Calculated properties

Calculations on F6Na2Nb in P4_2/mnm, #136 with r²SCAN yield a site-averaged Nb spin moment (incl. induced contributions) of 1 Bohr magnetons. Calculations on Heusler MgNi2Sb with r²SCAN yield a B0 of 128 GPa. Calculations on GeK2NpTe4 in P2/m, #10 with r²SCAN+rVV10 yield a Vzz at the Ge nucleus of 2.44 ×10²¹ V/m², an EFG asymmetry parameter η at the Ge site of 0.34, a magnitude of the Ge quadrupole coupling constant of 11.6 MHz and a highest nuclear quadrupole resonance frequency of germanium of 1.91 MHz. With r²SCAN, we obtain for Ca2PdSn6 in Amm2, #38 an optical reflectivity R at 450 nm of 56 %, an optical reflectivity R at 550 nm of 61 %, an optical reflectivity R at 633 nm of 62 % and an optical reflectivity R at 650 nm of 62 %.